Task: estimate the r²SCAN+rVV10 result for W(110) on top of PbO(001).
Answer: interfacial separation 2.77 angstrom

Task: estimate the r²SCAN+rVV10 result for Ir(111) on top of NaF(110).
Answer: interfacial separation 2.43 angstrom

Task: estimate the r²SCAN+rVV10 result for Co(0001) on LiTaO3(10−10) (lithium niobate structure).
Answer: interfacial separation 1.53 angstrom

Q: What does r²SCAN+rVV10 give for In(101) on top of LaScO3(001)?
A: The interfacial separation is 2.46 angstrom.